DFT results

r2SCAN+rVV10 predicts that Ba₂CaB₂N₄(10-14) surface (space group R-3m) (remark: may be polar) has a surface energy of 1.2 J/m².